Calculated properties

Task: estimate the HSE12 result for a copper-on-nickel substitution (site 3 of 4) in trigonal RuNi (P3m1, no. 156) (25% Cu).
Answer: N(E) within ~0.4 eV of EF 0.629 states/eV per atom

Task: estimate the GGA-PBEsol result for neutral antisite arsenic on the niobium sublattice in tetragonal Nb4CoAs (P4/mcc, no. 124) (24-atom cell).
Answer: N(E) within ~0.4 eV of EF 0.814 states/eV per atom

Q: What does MVS give for a neutral Ta vacancy (site 2 of 2) in TaNbN2 (P-62m) (36-atom cell)?
A: The N(E) within ~0.4 eV of EF is 0.159 states/eV per atom.

Q: What does vdW-DF3-opt1 give for orthorhombic Y2Ge5 (Pmmn, no. 59)?
A: The N(E) within ~0.4 eV of EF is 0.399 states/eV per atom.

Q: What does LAK give for the neutral strontium vacancy in cubic Sr3MgO (Pm-3m, no. 221) (40-atom cell)?
A: The N(E) within ~0.4 eV of EF is 0.647 states/eV per atom.

Task: estimate the HSE result for the neutral nitrogen interstitial in hexagonal Ti6VSb2 (P-62m, no. 189) (27-atom cell).
Answer: N(E) within ~0.4 eV of EF 0.611 states/eV per atom

Task: estimate the r²SCAN result for tetragonal ScMnSi (P4/nmm, no. 129).
Answer: N(E) within ~0.4 eV of EF 0.621 states/eV per atom, spin polarization near the Fermi level -9.67 %, isotropic shear modulus μ (Hill approximation) 77.39 GPa, Young's modulus E in the Hill approximation 190.1 GPa, elastic tensor component C11 190.0 GPa and elastic tensor component C12 99.63 GPa

Q: What does PBEsol+SOC give for orthorhombic CsRbNp2Cu2S6 (Amm2, no. 38)?
A: The N(E) within ~0.4 eV of EF is 0.854 states/eV per atom, the largest atomic spin magnetic moment is 2.782 μB, the magnitude of the largest atomic orbital magnetic moment is 2.968 μB and the excess enthalpy over a mechanical mixture of Cmcm CsNpCuS3 and Cmcm RbNpCuS3 is 1.944 meV atom⁻¹.

Q: What does HSE give for orthorhombic Mg4La2PtPd (Amm2, no. 38)?
A: The N(E) within ~0.4 eV of EF is 0.461 states/eV per atom.

Task: estimate the GGA-PBEsol result for trigonal YZn2O6 (P-31m, no. 162).
Answer: N(E) within ~0.4 eV of EF 1.231 states/eV per atom

Task: estimate the GGA-PBEsol result for a manganese-on-palladium substitution (site 2 of 2) in Ni3Ti-type TiPd3 (1 in 36).
Answer: N(E) within ~0.4 eV of EF 0.435 states/eV per atom, spin polarization near the Fermi level -25.68 %, total magnetic moment per cell 2.184 μB and largest atomic spin magnetic moment 2.946 μB

Q: What does LAK give for neutral antisite tellurium on the sulfur sublattice (next to 2 Mo and 1 Re) in orthorhombic MoReS2Te2 (Imm2, no. 44) (24-atom cell)?
A: The N(E) within ~0.4 eV of EF is 0.401 states/eV per atom.

Task: estimate the HISS result for a neutral Sr vacancy in SrAgIn2 (Cmcm) (32-atom cell).
Answer: N(E) within ~0.4 eV of EF 0.330 states/eV per atom

Task: estimate the HSE12s result for a copper-on-silver substitution (site 1 of 3) in rhombohedral Pt3Ag5 (R-3m, no. 166) (1 in 20).
Answer: N(E) within ~0.4 eV of EF 0.290 states/eV per atom

Task: estimate the BLYP result for the neutral nitrogen interstitial in tetragonal ordered Sr1.5Ca0.5Zn (P4/mmm, no. 123) (24-atom cell).
Answer: N(E) within ~0.4 eV of EF 0.708 states/eV per atom

Task: estimate the r2SCAN+SOC result for neutral antisite calcium on the strontium sublattice in orthorhombic SrCa2Ir (Cmcm, no. 63) (24-atom cell).
Answer: N(E) within ~0.4 eV of EF 0.525 states/eV per atom

Q: What does MVS give for Hf substituting for Y in YRhAu2 (P4/mmm) (1 in 8)?
A: The N(E) within ~0.4 eV of EF is 0.252 states/eV per atom.

Task: estimate the SCAN result for the neutral lithium interstitial in monoclinic SrPdPO5 (C2/c, no. 15) (32-atom cell).
Answer: N(E) within ~0.4 eV of EF 0.207 states/eV per atom

Q: What does GGA-PBEsol give for DyNi2Ge2 (I4/mmm)?
A: The N(E) within ~0.4 eV of EF is 1.532 states/eV per atom, the spin polarization near the Fermi level is -56.57 % and the largest atomic spin magnetic moment is 4.739 μB.

Task: estimate the r²SCAN result for tetragonal Ca4Co4BC3 (I4mm, no. 107).
Answer: N(E) within ~0.4 eV of EF 0.468 states/eV per atom and excess enthalpy over a mechanical mixture of P4/nmm CaCoC and P4/nmm CaCoB 6.710 meV atom⁻¹

Task: estimate the GGA-PBEsol result for a gallium-on-boron substitution (next to 3 As and 1 P) in trigonal In3B3P5As (P3m1, no. 156) (1 in 9).
Answer: N(E) within ~0.4 eV of EF 0.124 states/eV per atom

Task: estimate the r²SCAN result for a germanium-on-arsenic substitution (8-fold site) in tetragonal CaRh4As3 (P4/mmm, no. 123) (1 in 12).
Answer: N(E) within ~0.4 eV of EF 0.396 states/eV per atom

Q: What does mBEEF give for a neutral Fe vacancy in ZrFeRhGa (F-43m) (32-atom cell)?
A: The N(E) within ~0.4 eV of EF is 0.280 states/eV per atom.

Task: estimate the BEEF-vdW result for orthorhombic NbSe5 (Cmcm, no. 63) (remark: doubtful).
Answer: N(E) within ~0.4 eV of EF 0.391 states/eV per atom

Task: estimate the GGA-PBEsol result for a cadmium-on-calcium substitution (12-fold site) in trigonal Ca3Pd9B2Sn (P-3m1, no. 164) (1 in 6).
Answer: N(E) within ~0.4 eV of EF 0.333 states/eV per atom

Task: estimate the GGA-PBEsol result for trigonal Sc6IrTe2 (P31m, no. 157).
Answer: N(E) within ~0.4 eV of EF 1.029 states/eV per atom

Q: What does r2SCAN+SOC give for a strontium-on-calcium substitution in tetragonal Ca2PdZn4Si3 (P-4m2, no. 115) (1 in 8)?
A: The N(E) within ~0.4 eV of EF is 0.303 states/eV per atom.

Q: What does GGA-PBEsol give for a platinum-on-nickel substitution (site 3 of 5) in orthorhombic Mn2Fe3Ni7 (F222, no. 22) (7.14% Pt)?
A: The N(E) within ~0.4 eV of EF is 1.154 states/eV per atom, the spin polarization near the Fermi level is -15.46 %, the total magnetic moment per cell is 36.09 μB and the largest atomic spin magnetic moment is 2.912 μB.

Task: estimate the rev-vdW-DF2 result for P substituting for C in Mn3ZnC (Pm-3m) (25% P).
Answer: N(E) within ~0.4 eV of EF 0.997 states/eV per atom, spin polarization near the Fermi level -17.38 %, total magnetic moment per cell 20.19 μB and largest atomic spin magnetic moment 1.826 μB

Task: estimate the HSE result for the neutral hydrogen interstitial in trigonal Y3Au2Ag3 (P31m, no. 157) (24-atom cell).
Answer: N(E) within ~0.4 eV of EF 0.489 states/eV per atom

Q: What does r²SCAN give for a lithium-on-palladium substitution in delta-Pd2Al3 (1 in 18)?
A: The N(E) within ~0.4 eV of EF is 0.229 states/eV per atom.

Q: What does r²SCAN give for rhombohedral VRuTe3 (R-3, no. 148)?
A: The N(E) within ~0.4 eV of EF is 0.686 states/eV per atom, the spin polarization near the Fermi level is 33.50 %, the isotropic shear modulus μ (Hill approximation) is 26.40 GPa, the Young's modulus E in the Hill approximation is 68.69 GPa, the elastic tensor component C11 is 94.45 GPa and the elastic tensor component C12 is 53.43 GPa.